When Ga at the Zn position in BeZn₃S₄ (space group No. 215) (1 out of 12) is calculated with HSE06, the calculated largest spacing between adjacent energy levels near the Fermi level is 2.595 eV, the calculated E_LUMO − E_HOMO is 0.556 eV, the net spin magnetization integrated over the cell is 1 μ_B and the largest on-site spin moment is 0.279 μ_B. When As substituting for Te (site 1 of 4) in MgBeCd2Te4 (space group P1) (1 in 16) is calculated with PBEsol, the calculated largest spacing between adjacent energy levels near the Fermi level is 1.313 eV and the calculated E_LUMO − E_HOMO is 0.000 eV. We ran HSE06 on Ga at the Be position in K₂SrBe₂F₈ (space group No. 166) (1 out of 8) and found that its calculated largest spacing between adjacent energy levels near the Fermi level is 5.400 eV, its calculated E_LUMO − E_HOMO is 2.159 eV and its net spin magnetization integrated over the cell is 1 μ_B. We ran PBEsol on ordered AgTe₀.₅S₁.₅ (space group No. 9) and found that its calculated largest spacing between adjacent energy levels near the Fermi level is 0.848 eV and its calculated E_LUMO − E_HOMO is 0.848 eV.